Simulation summary

hydroxylated monoclinic HfO2 (001) facet with 7.6 μ-OH groups per nm², C atom (in C9H21O3Ti; bonded to 3 H and C; one of 6 alike) of the adsorbed product of the step O-H* + Ti(OiPr)4 → O-Ti(OiPr)3* + iPrOH, surface concentration Γ = 0.95 nm⁻² by r2SCAN ΔSCF on r2SCAN+rVV10 geometries (remark: not checked against measurements; the product may have lower forms) → core-level C 1s binding-energy shift (relative to C bonded to 3 H and C in gaseous Ti(OiPr)4) -0.35 eV, initial-state part of the C 1s shift (relative to C bonded to 3 H and C in gaseous Ti(OiPr)4) 0.59 eV, final-state (screening) part of the C 1s shift (relative to C bonded to 3 H and C in gaseous Ti(OiPr)4) -0.94 eV
α-cristobalite SiO2 (101) with silanol number αOH = 4.9 nm⁻² (single silanols), C atom (in a molecule with no bond to the surface; bonded to 3 H and Si; one of 3 alike) of intact adsorbed SiMe3(NEt2), surface concentration Γ = 0.61 nm⁻² by PBEsol ΔSCF on r2SCAN+rVV10 geometries (remark: not checked against measurements) → core-level C 1s binding-energy shift (relative to C bonded to 3 H and Si in gaseous SiMe3(NEt2)) -0.15 eV
hydroxylated α-Al2O3(0001) termination with 15.3 μ-OH/nm², C atom (in C4H10AlO; bonded to H, O and 2 C) of the adsorbed product of the step O-H* + AlMe2(OiPr) → O-AlMe(OiPr)* + CH4, surface concentration Γ = 0.73 nm⁻² by HSE06 ΔSCF on r2SCAN+rVV10 geometries (remark: not checked against measurements; the product may have lower forms) → EB(C 1s) − EB(C 1s of C bonded to H, O and 2 C in gaseous AlMe2(OiPr)) -1.73 eV
pristine Ru(0001), C atom (in C2H6N; bonded to 3 H and N; one of 2 alike) of reacted Ta(NMe2)5 (split into C8H24N4Ta (on Ru) and C2H6N (on Ru)), surface concentration Γ = 0.99 nm⁻² by RPBE ΔSCF on r2SCAN+rVV10 geometries (remark: not checked against measurements; other products may be lower) → C 1s BE shift (adsorbate-free surface WF added, ref. C bonded to 3 H and N in PDMAT gas) -0.41 eV
wurtzite ZnO(10-10) fluorinated to 11.9 F/nm², C atom (bonded to 2 H, O and C) of intact adsorbed EtOH, surface concentration Γ = 0.75 nm⁻² by PBEsol ΔSCF on r2SCAN+rVV10 geometries (remark: not checked against measurements; the surface is metastable, as it has a lower form) → core-level C 1s binding-energy shift relative to C bonded to 2 H, O and C in gaseous EtOH -0.05 eV
4H-SiC slab with SiO2-covered polar surfaces, added C atom (bonded to 4 C at 1.61 to 1.69 Å; 5.8 Å into the 4H-SiC from the interface at the Si face (0001) of 4H-SiC) at C on Si's site (charge 0; 5.8 Å into the 4H-SiC from the interface at the Si face (0001) of 4H-SiC) in a stack by r2SCAN ΔSCF on HSE06 geometries (remark: atoms' shifts narrowly missed their lab check; one small model of the interface) → shift in the carbon 1s core-electron binding energy from its mean inside the pristine 4H-SiC 3.27 eV